Calculated properties

RbLuSe2 (R-3m), point defect Ba_Rb, 1/7 substitution | HSEsol (remark: doubtful) | net spin moment of the cell 1 μB
Ga4SeS3 (P3m1), point defect Ge_Ga (site 2 of 4), 1/16 substitution | PBE+D3(BJ) (remark: doubtful: the moment doesn't fit the electron count, so bands are partly filled on this k-mesh) | net spin moment of the cell 0.556 μB | largest spin moment on one atom 0.076 μB
ScGaN2 (Pmmn), neutral Ga vacancy, 32-atom cell | r²SCAN (remark: doubtful: the moment doesn't fit the electron count, so bands are partly filled on this k-mesh) | net spin moment of the cell 2.294 μB | largest spin moment on one atom 0.268 μB
2H-silicon carbide, point defect Al_Si, doped with 25% aluminum and biaxially strained by -0.5% in the (0001) plane | DFT-LDA (remark: doubtful) | net spin moment of the cell 0.001 μB | largest spin moment on one atom 0.000 μB
ReAg2Cl6 (R-3), neutral point defect O_i, calculated in a cell of 36 atoms | r²SCAN+rVV10 (remark: not the ground state) | net spin moment of the cell 10 μB | largest spin moment on one atom 1.809 μB
NaAgCl2 (P2/m), neutral point defect V_Cl (site 3 of 4), calculated in a cell of 24 atoms | GGA-PBE (remark: doubtful: the moment doesn't fit the electron count, so bands are partly filled on this k-mesh) | net spin moment of the cell 0.555 μB | largest spin moment on one atom 0.043 μB
ScInAlN3 (P3m1), neutral point defect V_N (next to 3 Al and 3 Sc), calculated in a cell of 24 atoms | HSE03 (remark: doubtful) | net spin moment of the cell 0.498 μB | largest spin moment on one atom 0.069 μB
HfTi3O8 (Cm), point defect Bi_Ti (site 1 of 3), 1/9 substitution | r²SCAN | net spin moment of the cell 1 μB | largest spin moment on one atom 0.114 μB
Zr2HfSiO8 (Cmmm), neutral point defect V_Hf, calculated in a cell of 48 atoms | GGA-PBEsol (remark: doubtful: the moment doesn't fit the electron count, so bands are partly filled on this k-mesh) | net spin moment of the cell 3.74 μB | largest spin moment on one atom 0.370 μB
InSc2N3 (P3m1), O substituting for N (next to 4 Sc), 8.33% O | DFT-LDA (remark: doubtful: the moment doesn't fit the electron count, so bands are partly filled on this k-mesh) | net spin moment of the cell 0.554 μB | largest spin moment on one atom 0.062 μB
CdZnSSe (P3m1), point defect Ga_Zn, 1/9 substitution | PBE+D3(BJ) (remark: doubtful) | net spin moment of the cell 0.500 μB | largest spin moment on one atom 0.106 μB
perovskite barium stannate, Sn-site vanadium, doped with 25% vanadium | GGA-PBEsol | net spin moment of the cell 1.001 μB | largest spin moment on one atom 0.948 μB
Lu2NbVO8 (I-4), neutral point defect Li_i, calculated in a cell of 24 atoms | RPBE | net spin moment of the cell 1 μB | largest spin moment on one atom 0.494 μB
cubic barium zirconate (Pm-3m), point defect In_Ba, 1/7 substitution | DFT-LDA | net spin moment of the cell 0.998 μB
ScGe2NbO8 (I-4), neutral point defect V_Ge (site 1 of 2), calculated in a cell of 24 atoms | optB88-vdW | net spin moment of the cell 4 μB | largest spin moment on one atom 0.683 μB
K2MnS2 (Ibam), As substituting for S, 25% As | revPBE (remark: not the ground state) | net spin moment of the cell 9 μB | largest spin moment on one atom 3.909 μB